{"compound": "AgTaO3", "space_group": "R-3c", "method": "r²SCAN", "computed energy band gap [eV]": 2.3}
{"compound": "Sc2SrS4", "space_group": "I422", "method": "HSE06", "effective mass of electrons [m_e]": 0.82}